When a free-standing (001) film of 8 cation layers cut from tetragonal (P42/nmc) HfO2 (indexed on a 3.6 × 3.6 × 5.2 Å cell, bare) is calculated with LDA on r2SCAN+rVV10 geometries (remark: not checked against measurements), the surface energy γ (mean of both faces) is 1.75 J m⁻², the energy difference E − E$_{m}$ (m: bulk monoclinic P21/c phase) is 462.7 meV per cation, the bulk energy difference ΔE, parent phase minus monoclinic (P21/c) phase is 114.6 meV per cation and the magnitude of the vacuum-level step across the film is 0.00 eV. We ran HSE06 on r2SCAN+rVV10 geometries on a vacuum-separated ZrO$_{2}$ (001) slab containing 6 cation planes and constructed from the non-centrosymmetric orthorhombic structure (space group Pca2_1) (c as polar axis, positive polar surface decorated with F⁻ and negative one with H⁺, areal density 1 per 27 Å² each) (remark: not checked against measurements) and found that its surface energy γ (mean of both faces, relative to the crystal and free HF at 0 K) is 1.07 J m⁻², its total energy referenced to the bulk monoclinic (P21/c) crystal and isolated HF molecules at T = 0 K is 360.8 meV per cation and its bulk energy difference ΔE, parent phase minus monoclinic (P21/c) phase is 62.7 meV per cation. When a slab model of the tetragonal Hf$_{0.5}$Zr$_{0.5}$O$_{2}$ (112) surface (P42/nmc, free-standing, 8 cation layers) (Miller indices referred to a 3.6 × 3.6 × 5.2 Å cell, alternating Hf and Zr planes, 3 HF adsorbed per 37 Å² cell on each surface) is calculated with r2SCAN+rVV10 (remark: not checked against measurements; it may have no barrier to the lower form; only metastable), the surface energy γ (mean of both faces, relative to the crystal and free HF at 0 K) is -0.92 J m⁻², the total energy referenced to the bulk monoclinic (P21/c) crystal and isolated HF molecules at T = 0 K is -169.1 meV per cation and the ΔE above the lowest-energy configuration found for the same film is 68 meV per cation.